Simulation summary

We ran HSE06 with spin-orbit coupling where it matters, at 300 K on Ag2BeSiSe2S2 [Pc] (carriers: holes) and found that its HSE06 hole DOS mass is 0.86 m_e. We ran r2SCANh on ordered Mg0.25Hg0.75Te [P-43m] and found that its magnetic moment is 0.00 μB/atom. We ran DFT (r2SCAN) on BaLa12Mn3Al4S28 [P3] and found that its volume is 23.8 Å³ per atom. We ran DFT (r2SCAN) on Ti3Cu4Sn4 [P-43m] and found that its ρ_calc is 6.79 g/cc and its cohesive energy is 4.02 eV/atom.